{"compound": "Hf4CoAg", "space_group": "P4/mmm", "system": "Au substituting for Ag, 1 in 4", "method": "DFT-r2SCAN", "density of states within about 0.4 eV of the Fermi level [states/eV per atom]": 0.633, "spin polarisation near the Fermi level [%]": -2.99, "net spin moment of the cell [μB]": 4.105, "largest spin moment on one atom [μB]": 1.400}
{"compound": "tetragonal TaPd₆Te", "space_group": "No. 123", "system": "neutral Te-site vacancy, 32 atoms per supercell", "method": "DFT-HSE06", "density of states within about 0.4 eV of the Fermi level [states/eV per atom]": 0.350}
{"compound": "La2Mo2O7", "space_group": "I41/amd", "system": "N substituting for O (next to 4 La), 1 in 28", "method": "DFT-r2SCAN", "density of states within about 0.4 eV of the Fermi level [states/eV per atom]": 0.262, "spin polarisation near the Fermi level [%]": 99.92, "net spin moment of the cell [μB]": 15, "largest spin moment on one atom [μB]": 1.272}
{"compound": "La3CSb", "space_group": "Pm-3m", "method": "r²SCAN+SOC", "density of states within about 0.4 eV of the Fermi level [states/eV per atom]": 0.682}
{"compound": "trigonal niobium hemicarbide (Nb₂C)", "space_group": "No. 164", "method": "DFT-r2SCAN", "density of states within about 0.4 eV of the Fermi level [states/eV per atom]": 0.398}
{"compound": "orthorhombic NbRuP", "space_group": "No. 62", "method": "TM", "density of states within about 0.4 eV of the Fermi level [states/eV per atom]": 0.417}
{"compound": "trigonal VNbCSn", "space_group": "No. 164", "method": "DFT-r2SCAN", "density of states within about 0.4 eV of the Fermi level [states/eV per atom]": 0.585}
{"compound": "Y3Co2Al9", "space_group": "Immm", "system": "neutral C interstitial, 28-atom cell", "method": "DFT-r2SCAN", "density of states within about 0.4 eV of the Fermi level [states/eV per atom]": 0.328}